Simulation summary

Compound	Space group	System	Functional	Lattice thermal conductivity along the a axis [W/mK]	Lattice thermal conductivity along [010] [W/mK]	Phonon thermal conductivity parallel to c [W/mK]
AgMg(CO3)2	P-1	at 600 K	r2SCAN	4.2	3.1	3.0